Simulation summary

MACE-MPA-0 (machine-learned potential) predicts that CrMoB2 (I-4m2) has a lowest q = 0 optical phonon frequency ν<sub>opt</sub> (minus sign if imaginary) of 141.7 cm-1. LDA gives BAs (#194) ([11-20] axis strained by +4.5%, remaining dimensions unchanged) a lowest q = 0 optical phonon frequency ν<sub>opt</sub> (minus sign if imaginary) of 29.06 cm-1. GFN1-xTB (tight binding) gives WMoS<sub>4</sub> (#187) ((0001) biaxial strain, ε<sub>∥</sub> = +2%, ε<sub>⊥</sub> = 0) (remark: doubtful: it relaxed to a cell whose proportions differ from the given one's by over 8%) a lowest q = 0 optical phonon frequency ν<sub>opt</sub> (minus sign if imaginary) of 20.67 cm-1. PET-OMAD-S (machine-learned potential) predicts that Ga7P4As3 (Cm) has a lowest q = 0 optical phonon frequency ν<sub>opt</sub> (minus sign if imaginary) of 61.90 cm-1. MACE-MPA-0 (machine-learned potential) gives Ni<sub>3</sub>Pd (#12) a lowest q = 0 optical phonon frequency ν<sub>opt</sub> (minus sign if imaginary) of 97.62 cm-1. PET-MAD-S 1.6 (machine-learned potential) gives KBiO2 (R-3m) a lowest q = 0 optical phonon frequency ν<sub>opt</sub> (minus sign if imaginary) of -67.54 cm-1. PBE gives Sr<sub>2</sub>HfSnO<sub>6</sub> (#83) a lowest q = 0 optical phonon frequency ν<sub>opt</sub> (minus sign if imaginary) of 54.40 cm-1, an average high-frequency dielectric constant of 4.279, a long-wavelength index of refraction (isotropic average) of 2.068 and a Δn (n<sub>e</sub> − n<sub>o</sub>) of 0.005. MACE-MPA-0 (machine-learned potential) gives SiGe<sub>7</sub> (#215) a lowest q = 0 optical phonon frequency ν<sub>opt</sub> (minus sign if imaginary) of 81.07 cm-1. PBEsol gives BiRbF4 (R-3m, rhombohedral) (same cell size and shape as KBiF4) a lowest q = 0 optical phonon frequency ν<sub>opt</sub> (minus sign if imaginary) of 49.00 cm-1. Stillinger-Weber (force field) gives Cd<sub>2</sub>Hg<sub>6</sub>S<sub>7</sub>Se (#8) a lowest q = 0 optical phonon frequency ν<sub>opt</sub> (minus sign if imaginary) of 39.41 cm-1. PBE+D3(BJ) gives orthorhombic As (pressure: 0.5 GPa) a lowest q = 0 optical phonon frequency ν<sub>opt</sub> (minus sign if imaginary) of -29.95 cm-1. PBEsol gives S<sub>2</sub>MoO<sub>9</sub> (#123) a lowest q = 0 optical phonon frequency ν<sub>opt</sub> (minus sign if imaginary) of -539.9 cm-1. MACE-MPA-0 (machine-learned potential) gives TiCoPtCu (#47) a lowest q = 0 optical phonon frequency ν<sub>opt</sub> (minus sign if imaginary) of 138.1 cm-1. rev-vdW-DF2 gives Hf<sub>2</sub>SSe<sub>3</sub> (#156) a lowest q = 0 optical phonon frequency ν<sub>opt</sub> (minus sign if imaginary) of 30.65 cm-1. PBEsol predicts that Sr<sub>2</sub>H<sub>2</sub>ClBr (#99) (under +6.75% shear between [110] and [001]) has a lowest q = 0 optical phonon frequency ν<sub>opt</sub> (minus sign if imaginary) of 88.28 cm-1. Stillinger-Weber (force field) gives Hg2Zn5S6Te (R3m) a lowest q = 0 optical phonon frequency ν<sub>opt</sub> (minus sign if imaginary) of 28.51 cm-1. rev-vdW-DF2 predicts that SiCl<sub>3</sub> (#12) (under +6.75% shear between [010] and [100]) has a lowest q = 0 optical phonon frequency ν<sub>opt</sub> (minus sign if imaginary) of 26.62 cm-1. GFN1-xTB (tight binding) predicts that PbSi<sub>3</sub>Ge<sub>4</sub> (#156) has a lowest q = 0 optical phonon frequency ν<sub>opt</sub> (minus sign if imaginary) of 26.02 cm-1. vdW-DF2 gives antifluorite Mg2Sn (Fm-3m) a lowest q = 0 optical phonon frequency ν<sub>opt</sub> (minus sign if imaginary) of 155.4 cm-1. PET-OMAD-S (machine-learned potential) predicts that Sn<sub>2</sub>CGe (#115) has a lowest q = 0 optical phonon frequency ν<sub>opt</sub> (minus sign if imaginary) of 80.01 cm-1. MACE-MPA-0 (machine-learned potential) gives Li<sub>2</sub>TaAsO<sub>6</sub> (#146) a lowest q = 0 optical phonon frequency ν<sub>opt</sub> (minus sign if imaginary) of 173.0 cm-1. PET-OMat-S (machine-learned potential) gives HfIr2NiSi4 (Pm) a lowest q = 0 optical phonon frequency ν<sub>opt</sub> (minus sign if imaginary) of 69.94 cm-1. LDA gives Al<sub>3</sub>PAs<sub>2</sub> (#119) a lowest q = 0 optical phonon frequency ν<sub>opt</sub> (minus sign if imaginary) of 89.59 cm-1, an average high-frequency dielectric constant of 9.107 and a long-wavelength index of refraction (isotropic average) of 3.018. Tersoff (force field) gives GeSi<sub>3</sub> (#160) (pressure: 1 GPa) a lowest q = 0 optical phonon frequency ν<sub>opt</sub> (minus sign if imaginary) of 144.1 cm-1.